{"formula": "amorphous SiO2 with 4.1 OH per nm²", "case": "gain peak (mostly the umbrella of CH3 bonded to Si) in the infrared difference spectrum (after less before, reacting groups only, field normal to the surface, 20 cm-1 line width) of the step O-H* + SiMe3(OMe) → O-SiMe2(OMe)* + CH4, 1.5 nm² cell", "xc": "r2SCAN+rVV10", "remark": "not checked against measurements; one small patch, and a learned potential made the glass; the product may have lower forms", "gain in integrated IR intensity per cell, taken as that of one line of matching height [km/mol]": 26}